Sn3HfO8 (space group No. 65) / HSE06 / calculated direct gap E_g,dir: 3.251 eV